Simulation summary

Compound  Space group  Case  Functional  Remark  Orientationally averaged effective hole mass (harmonic average) [mₑ]
MoO9W2  Cmmm, No. 65  (001) plane strained biaxially by +1.5%  GGA-PBE  doubtful: the gap is so narrow that the bands may be inverted  1.928
ilmenite CdSnO3  R-3  +2.4% uniaxial strain along [0001], other dimensions held  LDA  doubtful  2.273